First-principles data

1. bare W(100), one impact of a neutral 25 eV He atom, incident along the normal, on a line that passes 0.90 Å from W at the top and 1.31 Å from W 1.5 Å below the top, slab at 0 K: r2SCAN molecular dynamics (remark: one trajectory, not a mean) kinetic energy of the remaining atoms at the end of the simulation (325 fs) 7.36 eV, ΔE_pot(t_end = 325 fs) 13.70 eV, total energy absorbed by the damping that represents the bulk at the final time of 325 fs 4.19 eV
2. F/Si(100)-(2×1) (two F per dimer, one on each atom), one impact of a neutral 5 eV Cl atom, normal incidence, aim point 0.1 Å from the highest-lying Si, line–atom distances 0.59 Å (F, 1.5 Å above top) and 0.10 Å (Si, at top), 0 K slab: r2SCAN molecular dynamics (remark: one trajectory, not a mean) kinetic energy of the remaining atoms at the end of the simulation (390 fs) 3.08 eV, ΔE_pot(t_end = 390 fs) 0.99 eV, total energy absorbed by the damping that represents the bulk at the final time of 390 fs 1.02 eV